{"compound": "MgHgBeS3", "space_group": "P3m1", "method": "PET-MAD-S 1.6+D3(BJ) (machine-learned potential)", "ΔHf [eV per atom]": -0.97}
{"compound": "MgCd₃STe₃", "space_group": "R3m, rhombohedral", "method": "LDA", "ΔHf [eV per atom]": -0.49}
{"compound": "InAuSn", "space_group": "I4/mmm, tetragonal", "method": "MACE-MPA-0 (machine-learned potential)", "ΔHf [eV per atom]": -0.10}
{"compound": "orthorhombic Ti₃Sn", "method": "GGA-PBEsol", "ΔHf [eV per atom]": -0.36}
{"compound": "NbCu₂Al₆", "space_group": "Fmmm, orthorhombic", "method": "GGA-PBEsol", "ΔHf [eV per atom]": -0.17}
{"compound": "HfZrC₂", "space_group": "P3m1, trigonal", "method": "MACE-MPA-0 (machine-learned potential)", "ΔHf [eV per atom]": -0.86}
{"compound": "Cs₂GaInI₆", "space_group": "P4/mmm, tetragonal", "method": "MACE-MPA-0 (machine-learned potential)", "ΔHf [eV per atom]": -1.06}
{"compound": "ScTlF₆", "space_group": "R3̄, rhombohedral", "method": "HSE", "remark": "doubtful: it includes the strain energy of another functional's geometry", "ΔHf [eV per atom]": -3.02}
{"compound": "TiMoPt₄Ag₂", "space_group": "P4̄m2, tetragonal", "method": "HSE", "ΔHf [eV per atom]": -0.22}
{"compound": "CsAg₃F₆", "space_group": "Cmmm, orthorhombic", "method": "r2SCAN+D3(BJ)", "remark": "doubtful: it includes the strain energy of another functional's geometry", "ΔHf [eV per atom]": -1.63}
{"compound": "BaAgAl₂", "space_group": "R3̄m, rhombohedral", "method": "r²SCAN", "ΔHf [eV per atom]": -0.24}
{"compound": "Fe5Sn", "space_group": "C2/m", "system": "spins ferromagnetic", "method": "r²SCAN", "ΔHf [eV per atom]": 0.03}